First-principles data

Cr2InGaO6 in Pm / r²SCAN (remark: doubtful: the cells may differ in a second way, such as a distortion that only some of them made, so their differences needn't come from the stated change) / volume 11 Å³/atom
Y4AgIn in P4/mmm / PBEsol / phonon-limited resistivity at 300 K 99 μΩ cm
SrCa4O5 in C2/m, +1.6% biaxial strain in the (001) plane, other dimensions held / HSE06 / computed band gap 5.1 eV
CrIrSe in Cmcm, lattice fixed to that of CrIrTe / HSE12 / computed band gap 0.0 eV
LaPtN in P4_2/mmc / PBEsol / volume 18 Å³/atom
AlB2N3 in Imm2 / r²SCAN / lowest optical phonon at the zone centre (negative if imaginary) 367.7 cm⁻¹ / mean lattice thermal conductivity at 300 K 144.7 W/(m K) / mean lattice thermal conductivity at 300 K with a single isotope of each element 154.1 W/(m K)
BaCaAs2 in P-6m2, +2% uniaxial strain along [1-100] / HSE06 / mean transverse strain -0.516 %
MnVFe10 in C2/m / r²SCAN (remark: doubtful) / volume 12 Å³/atom
Sr2SnO4 in Cmce / rigid-ion Morse (force field) (remark: doubtful; without LO-TO splitting) / top optical phonon 871 cm-1
LiMgPdSn-type VFeCoSi / optB88-vdW+SOC / density of states within about 0.2 eV of the Fermi level 0.549 states/eV per atom / largest spin moment on one atom 1.020 μB / largest orbital moment on one atom, in size 0.023 μB
Pb4SSe2Te in R3m / PET-OMat-S (machine-learned potential) / bulk modulus 43 GPa
HfRhSi2 in Pmn21 / PBEsol / volume 15 Å³/atom